Simulation summary

Within r2SCAN, BaLa2O3 in P-3m1 is found to have a frequency of the lowest Γ-point optical mode (negative values denote imaginary frequencies) of 80.58 1/cm.
Within DD-RSH-CAM, InNbO4 (indium niobate) in Pnc2 is found to have a calculated Eg (direct) of 6.085 eV.
Within vdW-DF3-opt1, Mg3Pb3Se5Te in P3m1 is found to have a hole effective mass (harmonic mean over directions) of 0.869 m₀.
Within PBEsol, CaSnTeO6 in P312 is found to have a bulk modulus B0 of 101 GPa.
Within HSE06+D3, HgB2C8N8 in P-3m1 (+3% biaxial strain in the (0001) plane) is found to have an average volume per atom of 17.4 Å³ per atom.
HfCuPd3Zn in R3m was studied in N12, where its average volume per atom equals 15.5 Å³ per atom.
Within PBEsol, YCoNiB2 in I-4m2 is found to have a frequency of the lowest Γ-point optical mode (negative values denote imaginary frequencies) of 173.4 1/cm, a ρph(300 K) in the ab plane of 24.19 μΩ·cm, a c-axis resistivity due to electron-phonon scattering at 300 K of 13.55 μΩ·cm, an electron-phonon coupling parameter of 0.433 and a mean free path of electrons at 300 K of 6.459 nm.
Within PET-MAD-S 1.6 (machine-learned potential), Ti3TaGe2 in P-3m1 (remark: without LO-TO splitting) is found to have a highest phonon wavenumber at q = 0 (without LO–TO splitting) of 305 1/cm.
Within PBEsol, Zn4SeTe3 in P3m1 is found to have an average volume per atom of 26.5 Å³ per atom.
RuNi in P-3m1 was studied in r2SCAN+rVV10, where its D(E) averaged from about 0.2 eV below to about 0.2 eV above EF equals 1.317 states/eV per atom and its Fermi velocity averaged over the Fermi surface equals 2.927 10⁵ m/s.
Within r2SCAN, CoIrGe2Si2 in R-3m is found to have a c-axis resistivity–mean free path product of 21.37 10⁻¹⁶ Ω m².
Within LAK, CaCo2Ge2 in I4/mmm is found to have an E_form of -0.22 eV per atom.
Within LDA (VWN), ZrTa2Mo in P4/mmm is found to have a D(E) averaged from about 0.2 eV below to about 0.2 eV above EF of 1.229 states/eV per atom and a Fermi velocity averaged over the Fermi surface of 3.871 10⁵ m/s.
ZnCdO2 in P4/mmm (+3.6% uniaxial strain along [001], other dimensions held) was studied in HSE06 (remark: doubtful), where its calculated Eg (direct) equals 2.389 eV.
FeRh2Sb in I4/mmm was studied in HSE12s, where its calculated band gap equals 0.00 eV.
Within rev-vdW-DF2, Hg4SSe2Te in R3m is found to have an average volume per atom of 31.2 Å³ per atom.
Rb2TeO2F4 in I4/m (-1.6% uniaxial strain along [001]) was studied in HSE12, where its calculated Eg (direct) equals 5.843 eV.
Ca2ZnAs2 in Cmc21 was studied in SevenNet-0 (machine-learned potential), where its θD from the mean sound velocity equals 247.5 K.
Within r2SCAN, Zr2Mo2C3Si in Imm2 is found to have a calculated density of 6.902 g cm⁻³, an average nearest-neighbour interatomic distance of 2.194 Å, an a-axis length of 4.621 Å, a b of 4.708 Å, a lattice parameter c of 9.699 Å and an avg. NN distance at the Mo site (6 neighbors) of 2.359 Å.
Within rVV10, HfPt4Se9Te in P3m1 (+0.8% biaxial strain in the (0001) plane) is found to have a frequency of the lowest Γ-point optical mode (negative values denote imaginary frequencies) of 17.38 1/cm.
ZrTa3C4 in Cmmm was studied in MACE-MPA-0 (machine-learned potential), where its average volume per atom equals 11.6 Å³ per atom.
Within B3LYP, NaLa2CsTe4 in P2/m is found to have a bulk modulus B0 of 23 GPa.
15R-zinc sulfide (+3.6% uniaxial strain along [11-20], other dimensions held) was studied in PBEsol, where its ΔE vs. the undeformed cell equals 9.408 meV per atom and its uniaxial stress σ (positive in tension) equals 4.245 GPa.
Within SevenNet-0 (machine-learned potential), YRhH6 in R-3m is found to have an E_form of -0.41 eV per atom.
Within HSE06, Hf2SnPbO8 in C2 is found to have a calculated band gap of 3.51 eV.
MoIr3 in P63/mmc was studied in LDA, where its D(E) averaged from about 0.2 eV below to about 0.2 eV above EF equals 0.554 states/eV per atom.
Ge4SF6 in R3 (at 4.5 GPa) was studied in SevenNet-l3i5+D3(BJ) (machine-learned potential) (remark: doubtful: it relaxed to a cell whose proportions differ from the given one's by over 8%; without LO-TO splitting), where its highest phonon wavenumber at q = 0 (without LO–TO splitting) equals 407 1/cm.
Within BEEF-vdW, Pb2SnSSe2 in P-3m1 (+1% biaxial strain in the (10-10) plane) is found to have an average volume per atom of 29.5 Å³ per atom.
MoCu2 in P6/mmm was studied in rSCAN, where its E_form equals 0.27 eV per atom.
IrNi2InB in P4/mmm was studied in HSE06, where its frequency of the lowest Γ-point optical mode (negative values denote imaginary frequencies) equals 91.64 1/cm.
Pb4CGe3 in Amm2 was studied in LDA, where its average volume per atom equals 28.9 Å³ per atom.
Within PBEsol, Cd2HgBe2Se5 in R3m is found to have an average volume per atom of 23.5 Å³ per atom.